monoclinic Au3Sb2 [#14], Ag substituting for Au (Ag_Au) (6-fold site), 1 of 18 replaced
functional: HSE
density of states within about 0.4 eV of the Fermi energy: 0.311 states/eV per atom

rhombohedral Au2In2SnBi [#160], neutral antisite In on the Au sublattice (In_Au) (next to 1 Bi, 6 In and 1 Sn), 24-atom simulation cell, with respect to the elemental phases
functional: PET-OMAD-S (machine-learned potential)
defect formation enthalpy ΔHf: 1.00 eV

α-WP2
functional: TM
density of states within about 0.4 eV of the Fermi energy: 0.320 states/eV per atom

trigonal Hf2Zr2NbS10 [#164], neutral Nb self-interstitial (Nb_i), 45-atom simulation cell, with respect to the elemental phases
functional: DFT-LDA
remark: doubtful: it includes the strain energy of another functional's geometry
defect formation enthalpy ΔHf: -0.56 eV

gamma-H2CdO2, Zn substituting for Cd (Zn_Cd), 1 of 6 replaced
functional: DFT-LDA
remark: doubtful: it includes the strain energy of another functional's geometry
substitution energy: -0.66 eV

AuCu2 [I41/amd], (001) surface, 17.2 Å film
functional: HSE
remark: doubtful
density of states within about 0.2 eV of the Fermi energy: 0.292 states/eV per atom

cubic Ca3SiO [#221], Bi substituting for Si (Bi_Si), 1 of 7 replaced
functional: r²SCAN+D3(BJ)-ATM
substitution energy: -0.78 eV

BaCu2Al [Pmmn], (010) surface, 13.9 Å film
functional: HSE12
remark: doubtful
density of states within about 0.2 eV of the Fermi energy: 0.399 states/eV per atom

TiNbVIr [F-43m], (110) surface, 6.5 Å film
functional: r²SCAN+SOC
density of states within about 0.2 eV of the Fermi energy: 1.005 states/eV per atom

tetragonal CaYPd5Si2 [#123], La substituting for Y (La_Y), 1 of 4 replaced
functional: HSE
density of states within about 0.4 eV of the Fermi energy: 0.388 states/eV per atom

monoclinic Cu2GeSSe2 [#8]
functional: GGA-PBEsol
V/N: 20.2 Å³/atom

cubic Lu3Al5O12 [#230], Y substituting for Lu (Y_Lu), 1 of 12 replaced
functional: AM05
remark: doubtful: it includes the strain energy of another functional's geometry
substitution energy: -0.25 eV

monoclinic CaSnP2O8 [#12]
functional: r²SCAN
lowest photon energy hν with α ≥ 10 μm⁻¹: 5.745 eV
R(589 nm): 6.650 %
real part of the complex refractive index at 589 nm: 1.695
imaginary refractive index (589 nm): 0.000
real part of the complex refractive index at 193 nm: 1.881
imaginary refractive index (193 nm): 0.231

cubic Ti4Co7Ge6 [#229], neutral interstitial H atom (H_i), 34-atom simulation cell, with respect to the elemental phases
functional: GGA-PBEsol
defect formation enthalpy ΔHf: 0.16 eV

rhombohedral VFeF6 [#148], Ni substituting for Fe (Ni_Fe), 1 of 4 replaced
functional: HSE
remark: doubtful
calculated maximum bandgap in the neighbourhood of the Fermi energy: 1.284 eV

YScNi2Zn [Imm2]
functional: GGA-PBEsol
V/N: 16.6 Å³/atom